Simulation summary

Calculations on a rhombohedral Sb$_2$Te$_3$(0001)/orthorhombic SrV$_2$O$_6$(100) junction with r2SCAN+rVV10 yield a work of separation of 0.180 J/m², a shortest distance across of 2.86 Å and an interface dipole of -1.60 eV. Calculations on Ni(111) on HfO2(210) (polar orthorhombic hafnia structure) with r2SCAN+rVV10 with HSE06 band edges yield an electron barrier of 2.65 eV. In experiments on Ni on HfO2, the Schottky barrier for electrons is 3.4 eV (ALD film on (100) Si, internal photoemission). Calculations on the rhombohedral InSe(0001)/orthorhombic AlInN$_2$(110) [wurtzite (10-10)] heterojunction with r2SCAN+rVV10 with HSE06 band edges yield a valence offset (film less substrate) of 0.161 eV and a conduction offset (film less substrate) of -1.23 eV. With r2SCAN+rVV10, we obtain for a HfO$_2$(110) (Pca2$_1$)/cubic ZnTe(110) junction a work of separation of 0.722 J/m², a shortest distance across of 1.90 Å and an interface dipole of -1.31 eV. Calculations on cubic CaF$_2$(110) covered by cubic NbRh$_3$(110) with r2SCAN+rVV10 with HSE06 band edges (remark: this method failed a lab check: a barrier's change between two metals on one substrate) yield an electron barrier of 2.88 eV and a hole barrier of 6.61 eV. Calculations on a tetragonal NbRu(101)/orthorhombic BaSi$_2$O$_5$(100) junction with r2SCAN+rVV10 yield a shortest distance across of 2.20 Å and an interface dipole of 4.04 eV. Calculations on a tetragonal BiOI(001)/monoclinic TaON(111) junction with r2SCAN+rVV10 yield a work of separation of 0.302 J/m², a shortest distance across of 3.22 Å and an interface dipole of -0.325 eV. With r2SCAN+rVV10, we obtain for a rhombohedral As(0001)/monoclinic Ni$_3$Sn$_4$(100) junction, coincidence cell 2 a shortest distance across of 2.30 Å. With r2SCAN+rVV10 with HSE06 band edges, we obtain for the TiO$_2$(101) (I4$_1$/amd)/cubic Cu$_3$VS$_4$(110) heterojunction, coincidence cell 2 a valence offset (film less substrate) of -2.96 eV and a conduction offset (film less substrate) of -1.37 eV. Calculations on Zn0.125Cd0.5625Mg0.3125S/Zn0.5625Cd0.375Mg0.0625S on Hg0.0625Mg0.9375S(001) with HSE06 + SOC yield an electron barrier from the first layer into the second of 0.130 eV, a hole barrier from the first layer into the second of -0.243 eV, a calculated first layer's gap of 2.81 eV and a calculated second layer's gap of 2.70 eV. Calculations on a vertical PdSe$_2$/PtS$_2$ heterostructure of monolayers with HSE06 with r2SCAN's spin-orbit shift yield a calculated lower sheet's gap of 2.62 eV and a calculated upper sheet's gap of 2.25 eV. With r2SCAN+rVV10 with HSE06 band edges, we obtain for copper zinc germanium sulfide (001) covered by barium triselenide (001) a valence offset (film less substrate) of -0.972 eV and a conduction offset (film less substrate) of -0.776 eV. With DFT-r2SCAN, we obtain for TaTiC$_2$ (R$\bar{3}$m, No. 166) a net moment of 0.00 μB per atom. With r2SCAN+rVV10 with HSE06 band edges, we obtain for MoSSe on WSe2 an electron barrier from the lower sheet into the upper of -0.122 eV. Calculations on the a-Al$_2$O$_3$/PdTa interface with r2SCAN with HSE06 band edges (remark: a learned potential made the glass; doubtful) yield a hole barrier of 4.08 eV. With r2SCAN+rVV10, we obtain for a hexagonal Lu(10$\bar{1}$1)/orthorhombic Ag$_2$GeS$_3$(100) junction (remark: this method failed a lab check: work of separation) a work of separation of 3.44 J/m².